Computed values

Compound; System; Functional; Remark; Result
amorphous In-Ga-Zn oxide (In:Ga:Zn = 1:2:1); "O atom (bonded to 2 In, 1 Ga and 1 Zn; 2.91 Å from the defect) at an O vacancy holding one H (charge -1; as H on metal; the missing O was bonded to 1 In and 2 Zn; nearest metals Zn at 1.7 Å, Zn at 1.9 Å, In at 2.3 Å, Ga at 3.3 Å and Ga at 3.7 Å)"; HSE06 on r2SCAN geometries; "such values missed their lab check; a learned potential made the glass; metals trap two of the electrons, and in HSE06 such forms are almost never as stable as charge +1"; ¹⁷O NMR quadrupolar coupling parameter C_Q 1.91 MHz
Ga-Zn-O in the amorphous phase (Ga:Zn at. ratio 1:5); O atom (bonded to 4 Zn at 1.91 to 2.05 Å) (the lower in coupling of 2 such), sample 6, generated by quenching, no defect introduced; LAK on r2SCAN geometries; "such values missed their lab check; a learned potential made the glass"; ¹⁷O NMR quadrupolar coupling parameter C_Q 1.74 MHz
In-Ga-O in the amorphous phase (In:Ga at. ratio 1:5); "O atom (bonded to 3 Ga; 2.81 Å from the defect) at interstitial H (charge -1; as H on metal; nearest metals Ga at 1.5 Å, In at 2.3 Å, Ga at 2.3 Å, Ga at 3.5 Å and Ga at 3.5 Å)"; HSE06 on r2SCAN geometries; "such values missed their lab check; a learned potential made the glass; usually not the lowest form at this charge; includes a lasting rearrangement of the glass"; ¹⁷O NMR quadrupolar coupling parameter C_Q 6.04 MHz
Ga-Zn-O in the amorphous phase (Ga:Zn at. ratio 1:1); "O atom (bonded to 1 Ga and 2 Zn; 3.41 Å from the defect) at an O vacancy holding two H (charge +2; as one H on metal and a hydroxyl; the missing O was bonded to 2 Ga and 1 Zn; nearest metals Ga at 1.8 Å, Zn at 2.2 Å, Ga at 2.9 Å, Zn at 3.1 Å and Ga at 3.2 Å)"; HSE06 on r2SCAN geometries; "such values missed their lab check; a learned potential made the glass"; ¹⁷O NMR quadrupolar coupling parameter C_Q 5.69 MHz
amorphous In-Zn oxide (In:Zn = 2:1); "O atom (bonded to 3 In; 3.64 Å from the defect) at interstitial H (charge +1; as a hydroxyl; nearest metals Zn at 2.4 Å, In at 2.6 Å, In at 2.8 Å, In at 2.8 Å and In at 3.4 Å)"; r2SCAN meta-GGA; "such values missed their lab check; a learned potential made the glass; includes a lasting rearrangement of the glass"; "¹⁷O NMR quadrupolar coupling parameter C_Q 4.64 MHz; asymmetry η_Q of the quadrupole coupling tensor 0.70"
amorphous In-Ga-Zn oxide (In:Ga:Zn = 2:3:1); O atom (bonded to 3 Ga at 1.86 to 1.90 Å), defect-free, quenched sample 8; LAK on r2SCAN geometries; "such values missed their lab check; a learned potential made the glass"; ¹⁷O NMR quadrupolar coupling parameter C_Q 5.60 MHz
Ga-Zn-O in the amorphous phase (Ga:Zn at. ratio 1:2); "O atom (bonded to 4 Zn; 3.67 Å from the defect) at an O vacancy holding one H (charge -1; as H on metal; the missing O was bonded to 1 Ga and 2 Zn; nearest metals Zn at 1.4 Å, Ga at 1.6 Å, Zn at 2.3 Å, Zn at 3.2 Å and Zn at 3.3 Å)"; LAK on r2SCAN geometries; "such values missed their lab check; a learned potential made the glass; metals trap two of the electrons, and in HSE06 such forms are almost never as stable as charge +1"; ¹⁷O NMR quadrupolar coupling parameter C_Q 3.85 MHz
Ga-Zn-O in the amorphous phase (Ga:Zn at. ratio 2:1); "O atom (bonded to 3 Zn; 3.56 Å from the defect) at interstitial H (charge +1; as a hydroxyl; nearest metals Ga at 2.4 Å, Zn at 2.4 Å, Ga at 2.6 Å, Ga at 3.1 Å and Ga at 3.3 Å)"; LAK on r2SCAN geometries; "such values missed their lab check; a learned potential made the glass"; ¹⁷O NMR quadrupolar coupling parameter C_Q 3.96 MHz
amorphous Ga2O3; "O atom (bonded to 3 Ga; 3.85 Å from the defect) at interstitial H (charge +1; as a hydroxyl; nearest metals Ga at 2.4 Å, Ga at 2.4 Å, Ga at 2.6 Å, Ga at 2.7 Å and Ga at 3.4 Å)"; LAK on r2SCAN geometries; "such values missed their lab check; a learned potential made the glass"; ¹⁷O NMR quadrupolar coupling parameter C_Q 5.05 MHz
amorphous In-Ga-Zn oxide (In:Ga:Zn = 3:1:1); "O atom (bonded to 3 In and 1 Ga; 3.06 Å from the defect) at an O vacancy (charge 0; the missing O was bonded to 3 In; nearest metals In at 1.7 Å, In at 1.9 Å, In at 2.0 Å, In at 3.6 Å and Zn at 3.7 Å)"; LAK on r2SCAN geometries; "such values missed their lab check; a learned potential made the glass"; ¹⁷O NMR quadrupolar coupling parameter C_Q -1.96 MHz
In-Ga-O in the amorphous phase (In:Ga at. ratio 2:1); "O atom (bonded to 2 In and 1 Ga; 3.30 Å from the defect) at interstitial H (charge +1; as a hydroxyl; nearest metals Ga at 2.4 Å, In at 2.6 Å, Ga at 2.8 Å, Ga at 2.9 Å and In at 3.0 Å)"; r2SCAN meta-GGA; "such values missed their lab check; a learned potential made the glass"; "¹⁷O NMR quadrupolar coupling parameter C_Q 4.25 MHz; asymmetry η_Q of the quadrupole coupling tensor 0.14"
amorphous In-Ga oxide (In:Ga = 1:2); "O atom (bonded to 1 In and 2 Ga; to 3 Ga without the defect; 1.89 Å from the defect) at an O vacancy (charge +2; the missing O was bonded to 2 In and 1 Ga; nearest metals In at 1.6 Å, Ga at 2.6 Å, In at 2.6 Å, Ga at 3.1 Å and Ga at 3.6 Å)"; r2SCAN meta-GGA; "such values missed their lab check; a learned potential made the glass; includes a lasting rearrangement of the glass"; "¹⁷O NMR quadrupolar coupling parameter C_Q 7.13 MHz; asymmetry η_Q of the quadrupole coupling tensor 0.25"
a-In–Ga–Zn–O with cation ratio In:Ga:Zn = 3:2:1; "O atom (bonded to 2 In, 1 Ga and 1 Zn; 3.40 Å from the defect) at an O vacancy holding two H (charge 0; as two H on metals; the missing O was bonded to 2 In and 2 Ga; nearest metals Ga at 1.6 Å, Ga at 1.9 Å, In at 2.9 Å, In at 3.4 Å and In at 3.5 Å)"; LAK on r2SCAN geometries; "such values missed their lab check; a learned potential made the glass; includes a lasting rearrangement of the glass"; ¹⁷O NMR quadrupolar coupling parameter C_Q 1.78 MHz
non-crystalline InGaZnO4 formed by cooling at 3 kelvin per picosecond; "O atom (bonded to 1 In, 1 Ga and 1 Zn; 2.39 Å from the defect) at an O vacancy with one H 3.4 Å away (charge -1; as H on metal; the missing O was bonded to 2 Ga and 2 Zn; the metals nearest to the vacant site are Zn at 1.3 Å, Zn at 1.6 Å, Ga at 2.3 Å, In at 2.8 Å and Ga at 3.2 Å)"; LAK on r2SCAN geometries; "such values missed their lab check; a learned potential made the glass; it may ionize in a larger cell; metals trap two of the electrons, and in HSE06 such forms are almost never as stable as charge +1"; ¹⁷O NMR quadrupolar coupling parameter C_Q -3.67 MHz
a-In–Ga–Zn–O with cation ratio In:Ga:Zn = 1:4:1; "O atom (bonded to 1 In and 3 Zn; 3.38 Å from the defect) at interstitial H (charge -1; as a hydroxyl; nearest metals Ga at 2.5 Å, Zn at 2.5 Å, Ga at 2.5 Å, Ga at 2.5 Å and Ga at 2.7 Å)"; LAK on r2SCAN geometries; "such values missed their lab check; a learned potential made the glass; metals trap two of the electrons, and in HSE06 such forms are almost never as stable as charge +1; includes a lasting rearrangement of the glass"; ¹⁷O NMR quadrupolar coupling parameter C_Q 1.92 MHz
Ga-Zn-O in the amorphous phase (Ga:Zn at. ratio 5:1); O atom (bonded to 2 Ga and 1 Zn at 1.83 to 1.91 Å), sample 3, generated by quenching, no defect introduced; r2SCAN with semicore states; "such values missed their lab check; a learned potential made the glass"; ¹⁷O NMR quadrupolar coupling parameter C_Q 4.53 MHz
a-In–Ga–Zn–O with cation ratio In:Ga:Zn = 1:3:6; "O atom (bonded to 2 In and 2 Zn; 3.69 Å from the defect) at interstitial H (charge -1; as H on metal; nearest metals Zn at 1.6 Å, Zn at 1.7 Å, Zn at 2.9 Å, Zn at 3.1 Å and Zn at 3.2 Å)"; HSE06 on r2SCAN geometries; "such values missed their lab check; a learned potential made the glass; usually not the lowest form at this charge; includes a lasting rearrangement of the glass"; ¹⁷O NMR quadrupolar coupling parameter C_Q -1.93 MHz
amorphous In-Ga oxide (In:Ga = 1:1); O atom (bonded to 2 In and 1 Ga at 1.83 to 2.11 Å), defect-free, quenched sample 8; LAK on r2SCAN geometries; "such values missed their lab check; a learned potential made the glass"; ¹⁷O NMR quadrupolar coupling parameter C_Q 5.02 MHz
a-In–Ga–Zn–O with cation ratio In:Ga:Zn = 1:1:2; "O atom (bonded to 2 Ga and 1 Zn; to 1 In, 1 Ga and 2 Zn without the defect; 1.93 Å from the defect) at an O vacancy (charge +2; the missing O was bonded to 1 In and 2 Ga; nearest metals Ga at 1.8 Å, In at 2.4 Å, Ga at 2.7 Å, Ga at 3.2 Å and In at 3.6 Å)"; r2SCAN meta-GGA; "such values missed their lab check; a learned potential made the glass"; "¹⁷O NMR quadrupolar coupling parameter C_Q 5.91 MHz; asymmetry η_Q of the quadrupole coupling tensor 0.88"
amorphous In-Zn oxide (In:Zn = 1:3); O atom (bonded to 3 In and 1 Zn at 1.88 to 2.36 Å), defect-free, quenched sample 6; LAK on r2SCAN geometries; "such values missed their lab check; a learned potential made the glass"; ¹⁷O NMR quadrupolar coupling parameter C_Q 2.93 MHz
a-In–Ga–Zn–O with cation ratio In:Ga:Zn = 10:1:1; "O atom (bonded to 2 In and 1 Ga; 3.17 Å from the defect) at an O vacancy (charge 0; the missing O was bonded to 2 In, 1 Ga and 1 Zn; nearest metals In at 1.4 Å, Ga at 1.7 Å, In at 2.5 Å, Zn at 2.6 Å and In at 3.5 Å)"; r2SCAN meta-GGA; "such values missed their lab check; a learned potential made the glass"; "¹⁷O NMR quadrupolar coupling parameter C_Q -3.83 MHz; asymmetry η_Q of the quadrupole coupling tensor 0.36"
a-In–Ga–Zn–O with cation ratio In:Ga:Zn = 4:1:1; "O atom (bonded to 3 In; to 4 In without the defect; 1.56 Å from the defect) at interstitial H (charge +1; as a hydroxyl; nearest metals Zn at 2.4 Å, Ga at 2.5 Å, In at 2.6 Å, In at 2.8 Å and In at 2.9 Å)"; LAK on r2SCAN geometries; "such values missed their lab check; a learned potential made the glass"; ¹⁷O NMR quadrupolar coupling parameter C_Q 2.43 MHz
a-In–Ga–Zn–O with cation ratio In:Ga:Zn = 1:3:2; "O atom (bonded to 1 Ga and 2 Zn; 3.14 Å from the defect) at an O vacancy holding one H (charge +1; as H on metal; the missing O was bonded to 2 Ga and 1 Zn; nearest metals Ga at 1.8 Å, Zn at 2.0 Å, Ga at 2.8 Å, Zn at 3.3 Å and Ga at 3.5 Å)"; r2SCAN meta-GGA; "such values missed their lab check; a learned potential made the glass; includes a lasting rearrangement of the glass; the sign means little, as η is near 1"; "¹⁷O NMR quadrupolar coupling parameter C_Q 3.60 MHz; asymmetry η_Q of the quadrupole coupling tensor 0.95"
a-In–Ga–Zn–O with cation ratio In:Ga:Zn = 5:1:3; "O atom (bonded to 3 In and 1 Zn; 2.70 Å from the defect) at an O vacancy holding two H (charge 0; as two H on metals; the missing O was bonded to 2 In, 1 Ga and 1 Zn; nearest metals Zn at 2.1 Å, Ga at 2.1 Å, In at 2.2 Å, In at 2.3 Å and In at 3.4 Å)"; r2SCAN meta-GGA; "such values missed their lab check; a learned potential made the glass"; "¹⁷O NMR quadrupolar coupling parameter C_Q -3.97 MHz; asymmetry η_Q of the quadrupole coupling tensor 0.67"
In-Zn-O in the amorphous phase (In:Zn at. ratio 5:1); "O atom (bonded to 3 In and 1 Zn; 3.41 Å from the defect) at an O vacancy with one H 2.1 Å away (charge -1; as H on metal; the missing O was bonded to 3 In; the metals nearest to the vacant site are In at 1.7 Å, In at 1.8 Å, In at 2.2 Å, In at 3.6 Å and In at 3.9 Å)"; r2SCAN meta-GGA; "such values missed their lab check; a learned potential made the glass; the structure isn't a minimum in HSE06; metals trap two of the electrons, and in HSE06 such forms are almost never as stable as charge +1; the sign means little, as η is near 1"; "¹⁷O NMR quadrupolar coupling parameter C_Q 3.27 MHz; asymmetry η_Q of the quadrupole coupling tensor 0.92"
In-Zn-O in the amorphous phase (In:Zn at. ratio 1:2); "O atom (bonded to 2 In and 2 Zn; 3.00 Å from the defect) at an O vacancy (charge 0; the missing O was bonded to 2 In and 2 Zn; nearest metals In at 1.5 Å, Zn at 1.9 Å, Zn at 2.4 Å, In at 2.5 Å and Zn at 2.9 Å)"; LAK on r2SCAN geometries; "such values missed their lab check; a learned potential made the glass; includes a lasting rearrangement of the glass"; ¹⁷O NMR quadrupolar coupling parameter C_Q -2.31 MHz